First-principles data

crystal; space group; theory; computed band gap [eV]
BaCaPd4Bi4; I4/mmm; WC; 0.00